First-principles data

[rev-vdW-DF2//r2SCAN+rVV10] hydrogen-passivated (2×1) reconstruction of the silicon (001) surface, outside the reaction site, reaction SiH2Cl2(g) → SiH2Cl* + Cl* (dissociative adsorption) at neighbouring atoms of two dimers in one row (bare Si and bare Si), lateral cell area of 2.36 nm² (remark: not checked against measurements): binding energy before reaction (negative if bound) = -0.39 eV, reaction energy ΔE, separated reactants → product = -2.54 eV
[r2SCAN+rVV10] OH-terminated α-cristobalite SiO2(101) (4.9 single silanols/nm²), etch step (*O)SiF3 + HCl(g) → *OH + SiClF3(g) (HCl breaking the last Si-O back bond; once the site has reacted with 2 HF), A = 1.63 nm² per surface cell (remark: not checked against measurements): initial-state adsorption energy E_ads (negative values indicate binding) = -0.49 eV, reaction energy ΔE = E(separated products) − E(separated reactants) = 0.45 eV, energy of the separated products relative to the separated reactants, at the most favourable site found = 0.36 eV, reaction energy with products still adsorbed, relative to the separated reactants = 0.09 eV, product desorption energy = 0.36 eV